Computed values

Formula & System & Theory & Remark & log10 of the rate constant from the adsorbed state in s⁻¹ at 400 °C \\
\hline
hexagonal-phase La2O3(0001) hydroxylated to 10.0 OH groups/nm² & reaction MoO2Cl2 → MoO2Cl* + Cl* at a full inhibitor layer of butanethiol (bound by BuSH + OH* → C4H9S* + H2O; 5.8 per nm²), less one molecule per cell,, surface cell area 1.20 nm², p = 10 Pa & transition-state theory on rev-vdW-DF2//r2SCAN+rVV10 & not checked against measurements; from a constrained structure, not a true saddle; the slab has a lower form; the surface has many forms, and lower ones may exist; the top may be a constrained point on the way into the layer; the top of the way in, as none of the reaction's own was located; with estimated vibrations & 9.7 \\